Relaxed structures from a DFT study of NH2 adsorbed on Ir(211) precovered with 1.6 (Cp) per nm²

They can include metastable forms and reference structures, such as a clean host or a free molecule. Learned potentials proposed many of the starting structures, and made any amorphous part.

A slab (C15H17Ir120N), relaxed in rev-vdW-DF2 with the first 60 atoms held:
153
Lattice="13.643 0 0 -2.7286 13.3674 0 0 0 25" pbc="T T F"
Ir 6.822 0 6
Ir -0.273 1.337 6
Ir 6.276 2.674 6
Ir -0.819 4.01 6
Ir 5.73 5.347 6
Ir -1.364 6.684 6
Ir 5.184 8.02 6
Ir -1.91 9.357 6
Ir 4.639 10.694 6
Ir -2.456 12.031 6
Ir 2.183 0.446 6.788
Ir 8.732 1.782 6.788
Ir 1.637 3.119 6.788
Ir 8.186 4.456 6.788
Ir 1.091 5.792 6.788
Ir 7.64 7.129 6.788
Ir 0.546 8.466 6.788
Ir 7.094 9.803 6.788
Ir 0 11.139 6.788
Ir 6.549 12.476 6.788
Ir 11.187 0.891 7.575
Ir 4.093 2.228 7.575
Ir 10.642 3.565 7.575
Ir 3.547 4.901 7.575
Ir 10.096 6.238 7.575
Ir 3.002 7.575 7.575
Ir 9.55 8.912 7.575
Ir 2.456 10.248 7.575
Ir 9.004 11.585 7.575
Ir 1.91 12.922 7.575
Ir 0 0 8.363
Ir 6.549 1.337 8.363
Ir -0.546 2.674 8.363
Ir 6.003 4.01 8.363
Ir -1.091 5.347 8.363
Ir 5.457 6.684 8.363
Ir -1.637 8.02 8.363
Ir 4.912 9.357 8.363
Ir -2.183 10.694 8.363
Ir 4.366 12.031 8.363
Ir 9.004 0.446 9.151
Ir 1.91 1.782 9.151
Ir 8.459 3.119 9.151
Ir 1.364 4.456 9.151
Ir 7.913 5.792 9.151
Ir 0.819 7.129 9.151
Ir 7.367 8.466 9.151
Ir 0.273 9.803 9.151
Ir 6.822 11.139 9.151
Ir -0.273 12.476 9.151
Ir 4.366 0.891 9.938
Ir 10.914 2.228 9.938
Ir 3.82 3.565 9.938
Ir 10.369 4.901 9.938
Ir 3.274 6.238 9.938
Ir 9.823 7.575 9.938
Ir 2.729 8.912 9.938
Ir 9.277 10.248 9.938
Ir 2.183 11.585 9.938
Ir 8.732 12.922 9.938
Ir 13.338 1.336 10.717
Ir 6.248 2.679 10.717
Ir 12.799 4.012 10.726
Ir 5.71 5.343 10.723
Ir 12.259 6.68 10.73
Ir 5.159 8.013 10.731
Ir 11.71 9.343 10.724
Ir 4.613 10.686 10.72
Ir 11.16 12.023 10.715
Ir 4.068 13.361 10.713
Ir 2.148 0.439 11.455
Ir 8.7 1.782 11.457
Ir 1.604 3.122 11.456
Ir 8.155 4.463 11.479
Ir 1.071 5.8 11.479
Ir 7.626 7.118 11.478
Ir 0.531 8.45 11.48
Ir 7.079 9.789 11.457
Ir -0.025 11.123 11.454
Ir 6.52 12.467 11.454
Ir 11.189 0.863 12.289
Ir 4.1 2.219 12.264
Ir 10.649 3.582 12.281
Ir 3.558 4.92 12.286
Ir 10.097 6.247 12.287
Ir 3.003 7.582 12.292
Ir 9.559 8.914 12.324
Ir 2.467 10.246 12.308
Ir 9.005 11.58 12.273
Ir 1.911 12.915 12.251
Ir 0.002 0.005 13.098
Ir 6.535 1.336 13.114
Ir 13.092 2.668 13.144
Ir 5.995 4.015 13.139
Ir -1.088 5.351 13.129
Ir 5.461 6.688 13.126
Ir -1.629 8.021 13.136
Ir 4.919 9.362 13.137
Ir -2.178 10.693 13.11
Ir 4.362 12.032 13.128
Ir 8.977 0.444 13.775
Ir 1.885 1.768 13.774
Ir 8.426 3.077 13.757
Ir 1.343 4.411 13.763
Ir 7.331 8.489 13.767
Ir 0.238 9.838 13.764
Ir 6.766 11.143 13.754
Ir -0.326 12.472 13.767
Ir 7.853 5.772 13.901
Ir 0.765 7.114 13.91
Ir 10.808 2.211 14.489
Ir 3.728 3.501 14.498
Ir 2.098 11.607 14.542
Ir 4.282 0.904 14.551
Ir 10.292 4.84 14.56
Ir 3.203 6.176 14.56
Ir 9.729 7.567 14.564
Ir 2.641 8.929 14.562
Ir 9.223 10.278 14.562
Ir 8.674 12.958 14.638
C 8.04 5.786 16.082
C 0.967 7.149 16.093
N 2.228 13.016 16.072
H -2.411 13.003 16.172
C 10.271 12.5 16.275
C 9.147 4.819 16.382
C 2.061 6.163 16.386
C 8.642 7.127 16.372
C 1.591 8.482 16.386
C 10.118 11.029 16.358
H 3.175 13.216 16.406
H 7.038 5.568 16.474
H -0.035 6.945 16.49
C 8.708 10.777 16.596
C 8.051 12.113 16.647
H 8.942 3.808 16.735
H 1.843 5.154 16.737
C 10.363 5.542 16.66
C 3.288 6.867 16.659
C 10.048 6.983 16.66
H 8.021 7.957 16.707
C 2.997 8.311 16.657
H 0.998 9.326 16.74
H 10.945 10.39 16.675
C 9.063 13.135 16.726
H 7.011 12.257 16.933
H 1.59 12.899 16.862
H 11.691 0.777 17.12
H 11.232 5.129 17.172
H 4.153 6.442 17.169
H 10.658 7.716 17.191
H 3.631 9.039 17.163
H 8.314 9.938 17.171

A slab (C15H17Ir120N), relaxed in rev-vdW-DF2 with the first 60 atoms held:
153
Lattice="13.643 0 0 -2.7286 13.3674 0 0 0 25" pbc="T T F"
Ir 6.822 0 6
Ir -0.273 1.337 6
Ir 6.276 2.674 6
Ir -0.819 4.01 6
Ir 5.73 5.347 6
Ir -1.364 6.684 6
Ir 5.184 8.02 6
Ir -1.91 9.357 6
Ir 4.639 10.694 6
Ir -2.456 12.031 6
Ir 2.183 0.446 6.788
Ir 8.732 1.782 6.788
Ir 1.637 3.119 6.788
Ir 8.186 4.456 6.788
Ir 1.091 5.792 6.788
Ir 7.64 7.129 6.788
Ir 0.546 8.466 6.788
Ir 7.094 9.803 6.788
Ir 0 11.139 6.788
Ir 6.549 12.476 6.788
Ir 11.187 0.891 7.575
Ir 4.093 2.228 7.575
Ir 10.642 3.565 7.575
Ir 3.547 4.901 7.575
Ir 10.096 6.238 7.575
Ir 3.002 7.575 7.575
Ir 9.55 8.912 7.575
Ir 2.456 10.248 7.575
Ir 9.004 11.585 7.575
Ir 1.91 12.922 7.575
Ir 0 0 8.363
Ir 6.549 1.337 8.363
Ir -0.546 2.674 8.363
Ir 6.003 4.01 8.363
Ir -1.091 5.347 8.363
Ir 5.457 6.684 8.363
Ir -1.637 8.02 8.363
Ir 4.912 9.357 8.363
Ir -2.183 10.694 8.363
Ir 4.366 12.031 8.363
Ir 9.004 0.446 9.151
Ir 1.91 1.782 9.151
Ir 8.459 3.119 9.151
Ir 1.364 4.456 9.151
Ir 7.913 5.792 9.151
Ir 0.819 7.129 9.151
Ir 7.367 8.466 9.151
Ir 0.273 9.803 9.151
Ir 6.822 11.139 9.151
Ir -0.273 12.476 9.151
Ir 4.366 0.891 9.938
Ir 10.914 2.228 9.938
Ir 3.82 3.565 9.938
Ir 10.369 4.901 9.938
Ir 3.274 6.238 9.938
Ir 9.823 7.575 9.938
Ir 2.729 8.912 9.938
Ir 9.277 10.248 9.938
Ir 2.183 11.585 9.938
Ir 8.732 12.922 9.938
Ir 13.342 1.328 10.716
Ir 6.248 2.672 10.712
Ir 12.794 4.016 10.723
Ir 5.704 5.348 10.724
Ir 12.259 6.683 10.723
Ir 5.162 8.016 10.728
Ir 11.707 9.348 10.732
Ir 4.615 10.683 10.725
Ir 11.16 12.021 10.717
Ir 4.069 13.364 10.715
Ir 2.152 0.436 11.449
Ir 8.703 1.775 11.454
Ir 1.603 3.121 11.459
Ir 8.157 4.456 11.456
Ir 1.062 5.8 11.482
Ir 7.618 7.136 11.474
Ir 0.53 8.451 11.479
Ir 7.08 9.789 11.48
Ir -0.02 11.124 11.453
Ir 6.523 12.462 11.461
Ir 11.187 0.888 12.272
Ir 4.097 2.221 12.261
Ir 10.648 3.536 12.292
Ir 3.557 4.916 12.285
Ir 10.106 6.257 12.282
Ir 3.002 7.585 12.291
Ir 9.549 8.919 12.287
Ir 2.471 10.248 12.312
Ir 9.008 11.585 12.319
Ir 1.909 12.914 12.255
Ir 6.539 1.345 13.127
Ir -0.541 2.67 13.092
Ir 5.991 4.011 13.129
Ir 12.546 5.351 13.145
Ir 5.457 6.687 13.127
Ir -1.631 8.026 13.132
Ir 4.918 9.355 13.127
Ir -2.182 10.696 13.143
Ir 4.364 12.033 13.128
Ir -2.725 13.364 13.112
Ir 8.947 0.45 13.755
Ir 1.89 1.764 13.771
Ir 8.431 3.113 13.773
Ir 1.346 4.414 13.762
Ir 7.882 5.752 13.757
Ir 0.238 9.839 13.763
Ir 6.781 11.163 13.767
Ir -0.333 12.474 13.769
Ir 0.763 7.113 13.907
Ir 7.307 8.444 13.907
Ir 3.73 3.499 14.498
Ir 10.26 4.884 14.491
Ir 2.098 11.608 14.543
Ir 4.284 0.902 14.551
Ir 10.862 2.264 14.636
Ir 3.201 6.178 14.558
Ir 9.748 7.513 14.563
Ir 2.638 8.927 14.564
Ir 9.183 10.241 14.559
Ir 8.668 12.951 14.56
C 0.963 7.148 16.091
C 7.498 8.463 16.085
N 2.202 13.011 16.082
H -0.188 2.249 16.162
C 12.482 1.773 16.272
C 12.293 0.309 16.36
C 2.058 6.164 16.383
C 8.604 7.494 16.386
C 1.584 8.481 16.387
C 8.102 9.805 16.37
H 3.143 13.206 16.437
H -0.041 6.941 16.485
H 6.497 8.248 16.482
C 10.875 0.093 16.593
C 10.251 1.446 16.647
C 11.29 2.441 16.718
H 1.843 5.154 16.735
H 8.398 6.485 16.742
C 3.285 6.869 16.657
C 9.82 8.218 16.661
C 2.989 8.313 16.659
H 0.988 9.324 16.739
C 9.508 9.659 16.656
H 7.483 10.635 16.708
H 10.374 13.018 16.683
H 9.218 1.619 16.944
H 1.547 12.894 16.857
H 11.217 3.455 17.107
H 4.15 6.443 17.166
H 10.69 7.808 17.175
H 3.618 9.042 17.171
H 10.123 10.392 17.18
H 7.725 12.629 17.16

A slab (C15H17Ir120N), relaxed in rev-vdW-DF2 with the first 60 atoms held:
153
Lattice="13.643 0 0 -2.7286 13.3674 0 0 0 25" pbc="T T F"
Ir 6.822 0 6
Ir -0.273 1.337 6
Ir 6.276 2.674 6
Ir -0.819 4.01 6
Ir 5.73 5.347 6
Ir -1.364 6.684 6
Ir 5.184 8.02 6
Ir -1.91 9.357 6
Ir 4.639 10.694 6
Ir -2.456 12.031 6
Ir 2.183 0.446 6.788
Ir 8.732 1.782 6.788
Ir 1.637 3.119 6.788
Ir 8.186 4.456 6.788
Ir 1.091 5.792 6.788
Ir 7.64 7.129 6.788
Ir 0.546 8.466 6.788
Ir 7.094 9.803 6.788
Ir 0 11.139 6.788
Ir 6.549 12.476 6.788
Ir 11.187 0.891 7.575
Ir 4.093 2.228 7.575
Ir 10.642 3.565 7.575
Ir 3.547 4.901 7.575
Ir 10.096 6.238 7.575
Ir 3.002 7.575 7.575
Ir 9.55 8.912 7.575
Ir 2.456 10.248 7.575
Ir 9.004 11.585 7.575
Ir 1.91 12.922 7.575
Ir 0 0 8.363
Ir 6.549 1.337 8.363
Ir -0.546 2.674 8.363
Ir 6.003 4.01 8.363
Ir -1.091 5.347 8.363
Ir 5.457 6.684 8.363
Ir -1.637 8.02 8.363
Ir 4.912 9.357 8.363
Ir -2.183 10.694 8.363
Ir 4.366 12.031 8.363
Ir 9.004 0.446 9.151
Ir 1.91 1.782 9.151
Ir 8.459 3.119 9.151
Ir 1.364 4.456 9.151
Ir 7.913 5.792 9.151
Ir 0.819 7.129 9.151
Ir 7.367 8.466 9.151
Ir 0.273 9.803 9.151
Ir 6.822 11.139 9.151
Ir -0.273 12.476 9.151
Ir 4.366 0.891 9.938
Ir 10.914 2.228 9.938
Ir 3.82 3.565 9.938
Ir 10.369 4.901 9.938
Ir 3.274 6.238 9.938
Ir 9.823 7.575 9.938
Ir 2.729 8.912 9.938
Ir 9.277 10.248 9.938
Ir 2.183 11.585 9.938
Ir 8.732 12.922 9.938
Ir 6.798 -0.001 10.726
Ir 13.35 1.337 10.723
Ir 6.252 2.671 10.729
Ir 12.798 4 10.734
Ir 5.705 5.333 10.723
Ir 12.251 6.678 10.718
Ir 5.159 8.017 10.712
Ir 11.703 9.345 10.716
Ir 4.612 10.694 10.714
Ir 11.161 12.033 10.722
Ir 2.16 0.454 11.48
Ir 8.713 1.786 11.477
Ir 1.621 3.104 11.48
Ir 8.168 4.438 11.476
Ir 1.069 5.776 11.452
Ir 7.609 7.118 11.458
Ir 0.511 8.456 11.451
Ir 7.065 9.8 11.453
Ir -0.032 11.141 11.46
Ir 6.524 12.481 11.46
Ir 11.197 0.893 12.324
Ir 4.094 2.234 12.292
Ir 10.644 3.555 12.287
Ir 3.561 4.9 12.312
Ir 10.104 6.222 12.278
Ir 3.001 7.565 12.254
Ir 9.54 8.94 12.287
Ir 2.46 10.239 12.262
Ir 9.009 11.591 12.277
Ir 1.922 12.935 12.283
Ir 0.003 0.006 13.107
Ir 6.551 1.34 13.126
Ir -0.538 2.679 13.138
Ir 6.009 4.008 13.128
Ir -1.091 5.347 13.135
Ir 5.447 6.68 13.114
Ir 4.904 9.352 13.127
Ir -2.176 10.682 13.094
Ir 4.364 12.029 13.145
Ir 11.999 8.017 13.152
Ir 8.974 0.411 13.766
Ir 1.329 4.49 13.764
Ir 7.867 5.82 13.759
Ir 0.754 7.126 13.769
Ir 7.341 8.462 13.774
Ir 0.248 9.785 13.773
Ir 6.768 11.114 13.752
Ir -0.286 12.436 13.761
Ir 1.857 1.763 13.913
Ir 8.395 3.113 13.908
Ir 3.184 6.26 14.542
Ir 9.719 7.55 14.487
Ir 2.095 11.517 14.497
Ir 4.296 0.828 14.559
Ir 10.826 2.196 14.564
Ir 3.732 3.581 14.563
Ir 10.275 4.927 14.557
Ir 2.646 8.921 14.55
Ir 9.24 10.194 14.635
Ir 8.682 12.87 14.564
C 2.069 1.804 16.097
C 8.58 3.176 16.086
N 3.28 7.66 16.084
H -2.046 11.194 16.182
C 10.515 11.261 16.282
C 3.166 0.82 16.389
C 9.662 2.181 16.375
C 2.692 3.139 16.389
C 9.218 4.503 16.383
H 4.218 7.851 16.447
C 9.772 12.539 16.372
H 1.07 1.607 16.506
H 7.575 2.982 16.483
C 8.329 10.699 16.638
C 8.38 12.187 16.59
H 12.984 0.087 16.72
H 9.418 1.175 16.717
C 4.393 1.527 16.656
C 10.898 2.867 16.659
C 4.098 2.97 16.656
H 2.096 3.981 16.745
C 10.621 4.316 16.657
H 8.633 5.353 16.736
C 9.671 10.184 16.723
H 0.224 13.18 16.749
H 2.618 7.544 16.853
H 7.437 10.141 16.918
H 9.992 9.22 17.114
H 5.26 1.101 17.162
H 11.75 2.437 17.187
H 4.729 3.7 17.164
H 11.263 5.038 17.161
H 7.663 12.787 17.152
